Simulation summary

| Crystal | Space group | System | Functional | Remark | Result |
|---|---|---|---|---|---|
| Na₂AuCoO₄ | Amm2, orthorhombic | chlorine substituting for oxygen (5-fold site), 1 in 16 | HSE06 | not the ground state | calculated widest gap near the Fermi level 2.864 eV; calculated gap between filled and empty levels 2.864 eV; net spin moment of the cell 9 μB; largest spin moment on one atom 2.566 μB |
| bismuth selenobromide (BiSeBr) | - | neutral bismuth on the bromine site in a sheet, 36-atom cell | PBEsol | doubtful: differences from other cells or methods may come from unequal k-meshes, smearings or other settings | largest spin moment on one atom 0.828 μB |
| tantalum disulfide (TaS₂) | - | bismuth substituting for sulfur in a sheet, 1 in 24 | HSE06 | doubtful: the cells may differ in a second way, such as a distortion that only some of them made, so their differences needn't come from the stated change | density of states within about 0.4 eV of the Fermi level 0.219 states/eV per atom |
| Sc₂RuSn (110) | P4/mmm, tetragonal | 4.5 Å film | r²SCAN | - | mean distance to the nearest neighbour 2.725 Å; distance between the film's outermost nuclei 2.287 Å; shortest distance between two atoms 2.577 Å |
| Cu₈TeSe₃S₄ | P1, triclinic | - | WC | - | density of states within about 0.4 eV of the Fermi level 0.222 states/eV per atom |
| Ti₃Se | P1, triclinic | sulfur substituting for selenium, 1 in 8 | HSE06 | - | density of states within about 0.4 eV of the Fermi level 0.520 states/eV per atom |
| NbAlC | P4/nmm, tetragonal | - | r²SCAN | - | volume 13.1 Å³ per atom |
| Sr₅SnS₆ | C2/m, monoclinic | - | PBEsol | - | formation energy -1.89 eV per atom |
| ZrZn₃ | Pm3̄m, cubic | tungsten substituting for zirconium, 1 in 8 | PBEsol | - | density of states within about 0.4 eV of the Fermi level 0.574 states/eV per atom |
| Mo₂IrNiGe₂ (001) | P4̄m2, tetragonal | 6.3 Å film | HSEsol | - | magnetic moment 0.45 μB per atom |
| Hf₄CoZn | P4/mmm, tetragonal | - | GAM | - | volume 19.1 Å³ per atom |
| Ca₂Au₄AgGa₃ | P4̄m2, tetragonal | neutral vacancy on the calcium sublattice, 30-atom cell, from the pure elements | PBEsol | - | formation energy 3.22 eV |